crystal; space group; case; method; remark; result
c-elemental silicon; -; Ir on a lattice site (Ir_Si), net spin 0 μB at charge +1 and 1 μB at charge 0; DD-r2SCAN; such barriers missed their lab check, and real ones can be far lower; "Marcus capture barrier (electron capture at charge +1) 0.32 eV; Marcus capture barrier (hole capture at charge 0) 0.35 eV"
m-zirconium(IV) oxide; -; C atom occupying an O lattice site (C_O), on the O site with 3 Zr neighbours at a mean 2.09 Å, net spin 0 μB at charge +6 and 1 μB at charge +5; DD-r2SCAN; "it has rearranged away from the named sites; one charge is never the lowest (negative U); an unsure charge correction; such barriers missed their lab check, and real ones can be far lower"; Marcus capture barrier (electron capture at charge +6) 0.08 eV
HfZrO4; Pc; Mg on Hf's site next to interstitial H, net spin 1 μB at charge 0 and 0 μB at charge -1, in a metastable form at charge 0; HSE06; "one charge is never the lowest (negative U); from an extrapolated curve; such barriers missed their lab check, and real ones can be far lower"; Marcus capture barrier (electron capture at charge 0) 1.79 eV